Computed values

Q: What does optB88-vdW//r2SCAN+rVV10 give for the reaction Hf(MeCp)2Me(OMe) → C14H19HfO* + H* (by C-H scission; Hf(MeCp)2Me(OMe) = methoxo(methyl)bis(methylcyclopentadienyl)hafnium) at a full inhibitor layer of acetic acid (bound by AcOH → C2H3O2* + ½ H2; 7.6 per nm²) on clean (0001) surface of ruthenium (1.57 nm² periodic slab model) (remark: not checked against measurements; from a constrained structure, not a true saddle; the inhibitors move aside, over an unknown barrier)?
A: The transition-state level, with the zero of energy at the separated reactants is 3.76 eV, the activation energy Ea referenced to the adsorbed state is 4.56 eV and the transition-state destabilization by the inhibitor (positive if raised), inhibited minus uninhibited surface at their respective best sites is 5.34 eV.

Task: estimate the rev-vdW-DF2//r2SCAN+rVV10 result for the reaction Mo(CO)6 → Mo(CO)5* + CO at a full inhibitor layer of benzotriazole (bound by benzotriazole + OH* → C6H4N3* + H2O; 2.1 per nm²) on amorphous SiO2 with 4.1 OH per nm² (1.45 nm² cell) (remark: not checked against measurements; one patch of a glass that a learned potential made; the slab has a lower form).
Answer: transition-state level, with the zero of energy at the separated reactants 0.86 eV, activation energy Ea referenced to the adsorbed state 1.44 eV, transition-state destabilization by the inhibitor (positive if raised), inhibited minus uninhibited surface at their respective best sites 0.34 eV, ΔE_rxn (separated reactants → adsorbed products) 0.48 eV and ΔE_rxn (separated reactants → separated products) 0.68 eV

Q: What does HSE06-D3(BJ)//r2SCAN+rVV10 give for the reaction O-H* + MoCl5 → O-MoCl4* + HCl at a full inhibitor layer of (dimethylamino)trimethylsilane (bound by SiMe3(NMe2) + H* → SiC3H9* + C2H7N; 2.0 per nm²), less one molecule per cell, on β-Si3N4(0001) with 6.0 OH and 6.0 NH per nm² (1.50 nm² cell) (remark: not checked against measurements; from a constrained structure, not a true saddle; the slab has a lower form)?
A: The transition-state level, with the zero of energy at the separated reactants is -0.15 eV, the activation energy Ea referenced to the adsorbed state is 1.31 eV and the transition-state destabilization by the inhibitor (positive if raised), inhibited minus uninhibited surface at their respective best sites is -0.17 eV.